First-principles data

When a complex of B incorporated on the Si sublattice and S incorporated on the O sublattice in quartz (SiO2) (space group #154) (C1 geometry, q = 0) is calculated with DFT-r2SCAN, the average distance between the defect B atom and 3 neighboring O atoms is 1.378 angstrom and the total spin moment m_spin is 1 μB.